DFT results

wurtzite Al0.67Sc0.33N containing 8.33 at.% lanthanum relative to total cations, (0001) film at +3% biaxial strain, one quasi-random Al28Sc16La4N48 cell, single domain; r2SCAN+rVV10; piezoelectric tensor component e33 at fixed internal coordinates -0.35 C/m²; internal-relaxation part of the piezoelectric stress coefficient e33 3.63 C/m²; clamped-ion elastic constant C33 322 GPa
α-quartz SiO2 (P3221), interstitial O, net spin 1 μB at charge -1 and 0 μB at charge -2, in a metastable form at charge -2; DD-r2SCAN (remark: such values missed their lab check); classical (Franck-Condon) emission energy for radiative electron capture at charge -1 1.78 eV; vertical defect-to-conduction-band transition energy, initial charge -2 6.45 eV; E_em^vert (h⁺ capture, initial q = -2) 4.13 eV; optical ionization energy (vertical) for hole detrapping from charge -1 8.80 eV
zinc-blende SiGe, point defect Se_{Si}, an ordered alloy, in its lowest form at each charge; r2SCAN meta-GGA (remark: not checked against measurements); charge-state transition level (+/2+) referenced to the VBM 0.11 eV; pressure dependence of the (+2/+1) level above E_V, d(E_T − E_V)/dP -2 meV/GPa; pressure coefficient of the (+2/+1) transition level relative to the conduction band, as depth below the CBM -16 meV/GPa
amorphous indium gallium zinc oxide with an atomic ratio of In:Ga:Zn = 2:1:3, O atom (neighbours Zn at 1.85 Å (which has 3 O), Zn at 1.99 Å (4 O), In at 2.25 Å (6 O); 3.67 Å from the defect) at interstitial H (charge -1; as H on metal; nearest metals In at 1.8 Å, In at 2.5 Å, In at 2.9 Å, In at 3.2 Å and Zn at 3.3 Å); HSE06 ΔSCF on r2SCAN geometries (remark: not checked against measurements; a learned potential made the glass; usually not the lowest form at this charge; without the cell's charged background, about 0.2 eV higher per unit of positive charge); ΔBE(O 1s) relative to the O mean in the defect-free film -0.38 eV